Computed values

melt-quenched amorphous InGaZnO$_{4}$ (quench rate 270 K/ps), In atom (neighbours O at 2.03, 2.11, 2.14, 2.20 and 2.22 Å; nearest metal In at 3.19 Å; 4.32 Å from the defect) at an O vacancy holding one H (charge 0; as H on metal; the missing O was bonded to 1 In, 1 Ga and 1 Zn; nearest metals Zn at 1.7 Å, In at 2.1 Å, Ga at 2.5 Å, Zn at 3.2 Å and Zn at 3.5 Å) / LAK on r²SCAN geometries (remark: not checked against measurements; a learned potential made the glass; the isotropic part lacks core polarization; this form is never the stable one in HSE06) / isotropic ¹¹⁵In hyperfine coupling: 53.0 MHz / principal ¹¹⁵In hyperfine value (smallest in size): 51.1 MHz / principal ¹¹⁵In hyperfine value (middle in size): 51.4 MHz / principal ¹¹⁵In hyperfine value (largest in size): 56.5 MHz